Within MACE-MPA-0+D3(BJ) (machine-learned potential), orthorhombic Cd₄AsSe₂I (space group Aem2, #39) is found to have a bulk modulus K of 38 GPa.

rhombohedral Y₃GaO₆ (space group R3, #146) was studied in CHGNet 0.3.0 (machine-learned potential), where its bulk modulus K equals 135 GPa.

tetragonal CoRu₂Cu (space group P4/mmm, #123) was studied in PBEsol, where its bulk modulus K equals 265 GPa.

tetragonal Hf₂MoCd (space group P4/mmm, #123) was studied in MACE-MPA-0 (machine-learned potential), where its bulk modulus K equals 118 GPa.

Within EAM (force field), monoclinic FePd₂Ni₆ (space group C2/m, #12) is found to have a bulk modulus K of 151 GPa.

Within r2SCAN, TiFeNi2 (space group I4/mmm) (remark: doubtful) is found to have a bulk modulus K of 183 GPa.

rhombohedral RbK₂Cu₃Sb₂ (space group R-3m, #166) was studied in r2SCAN, where its bulk modulus K equals 22 GPa.

rhombohedral NiAuSn₆ (space group R-3, #148) was studied in PBEsol, where its bulk modulus K equals 71 GPa.

Within vdW-DF2, rock-salt CsCl (space group Fm-3m) is found to have a bulk modulus K of 23 GPa. As measured, CsCl (Pm-3m) has a bulk modulus of 18.2 GPa (isothermal, zero pressure).

Within PBEsol, PdO2F (space group C2221) (on the lattice of NiO2F) is found to have a bulk modulus K of 246 GPa.

orthorhombic La₂AlSi₂ (space group Immm, #71) was studied in PBEsol, where its bulk modulus K equals 76 GPa.

Within PBEsol, TaCr2InB4 (space group Pmmm) is found to have a bulk modulus K of 222 GPa.

rhombohedral InGa₅BSb₇ (space group R3m, #160) was studied in PET-OMAD-S (machine-learned potential), where its bulk modulus K equals 51 GPa.

Within MACE-MPA-0 (machine-learned potential), PtCuPS2 (space group Cmc21) is found to have a bulk modulus K of 119 GPa.

tetragonal Ba₃ScPt₄ (space group P4/mmm, #123) was studied in r2SCAN, where its bulk modulus K equals 65 GPa.

Within PBEsol, zincblende Sn₀.₅Ge₀.₅ is found to have a bulk modulus K of 52 GPa.

trigonal Li₂ThAs₂ (space group P-3m1, #164) was studied in r2SCAN, where its bulk modulus K equals 56 GPa.

tetragonal ScPdAs₂ (space group P4/nmm, #129) was studied in PET-OMat-S (machine-learned potential), where its bulk modulus K equals 93 GPa.

orthorhombic ZrAgSb (space group Pnma, #62) was studied in PET-OMat-S (machine-learned potential), where its bulk modulus K equals 93 GPa.

Within PBEsol, trigonal RaSb₂O₆ (space group P-31m, #162) is found to have a bulk modulus K of 92 GPa.

Within rVV10, monoclinic TiSnS₂Se₂ (space group C2/m, #12) is found to have a bulk modulus K of 37 GPa.

Within PBEsol, Mg2InSbO6 (space group R3) is found to have a bulk modulus K of 159 GPa.

Within EAM (force field), triclinic Fe₄Co₆Pd₅Pt (space group P-1, #2) is found to have a bulk modulus K of 178 GPa.

Within HSE06, cubic LiTiCoSn (space group F-43m, #216) is found to have a bulk modulus K of 137 GPa.

Ta9Cu (space group Cmmm) was studied in PET-OMat-S (machine-learned potential), where its bulk modulus K equals 184 GPa.

Within r2SCAN, tetragonal Ti₂Ru₂CoCuAl₂ (space group P-4m2, #115) is found to have a bulk modulus K of 200 GPa.

Within PBEsol, monoclinic strontium pyroniobate (space group C2/m, #12) is found to have a bulk modulus K of 84 GPa.

rhombohedral ScCuOTe (space group R-3m, #166) was studied in SevenNet-0 (machine-learned potential), where its bulk modulus K equals 82 GPa.

trigonal CsRbPdC₂ (space group P3m1, #156) was studied in MACE-MPA-0 (machine-learned potential), where its bulk modulus K equals 33 GPa.

Within MACE-MPA-0 (machine-learned potential), tetragonal Ni₅PbGe (space group P4/mmm, #123) is found to have a bulk modulus K of 141 GPa.

trigonal Cd₂ZnSe₂Te (space group P3m1, #156) was studied in MACE-MPA-0 (machine-learned potential), where its bulk modulus K equals 42 GPa.

Within PBEsol, orthorhombic ScRhPb (space group Pnma, #62) is found to have a bulk modulus K of 91 GPa.